With r²SCAN, we obtain for AgPtScO4 (#74) an E_f of -1.6 eV/atom.
With r²SCAN, we obtain for HfTiZnAl (#99) a reflectance at a wavelength of 450 nm of 51 %, a reflectance at a wavelength of 550 nm of 54 %, a reflectance at a wavelength of 633 nm of 53 % and a reflectance at a wavelength of 650 nm of 53 %.
Calculations on In3AlF6 (Fmmm) with r²SCAN yield a theoretical rate of change of the minimum vertical gap with the natural logarithm of volume of 7.56 eV and a bulk modulus B of 37.6 GPa.
Calculations on YNi2In3 (#191) with r²SCAN yield an imaginary part of the interband dielectric function at 0.5 eV of 49, an imaginary part of the interband dielectric function at 0.75 eV of 18, an imaginary part of the interband dielectric function at 1 eV of 12, an imaginary part of the interband dielectric function at 1.25 eV of 10, an imaginary part of the interband dielectric function at 1.5 eV of 12 and an imaginary part of the interband dielectric function at 2 eV of 16.